Computed values

## CuIn4 (space group I4/mmm), +1% uniaxial strain along [001]
PBE results
lattice constant a: 3.292 Å
lattice constant c: 21.84 Å
density: 7.335 g/cm³
mean distance to the nearest neighbour: 3.042 Å
shortest distance from In to its first shell of neighbours: 2.874 Å
longest distance from In to its first shell of neighbours: 3.445 Å

## HfZrN2F2 (space group P-4m2), +3% uniaxial strain along [110]
PBEsol results
energy relative to the unstrained cell: 12.39 meV/atom
uniaxial stress, positive in tension: 12.13 GPa

## AuSbW₂O₈ (space group P2)
PBEsol results
lattice constant a: 5.106 Å
lattice constant b: 5.754 Å
lattice constant c: 5.423 Å
density: 8.489 g/cm³
mean distance to the nearest neighbour: 1.892 Å
β of the conventional cell: 90.21 °

## Mg₆SSe₃Te₂ (space group P3m1)
r²SCAN results
volume: 27.9 Å³ per atom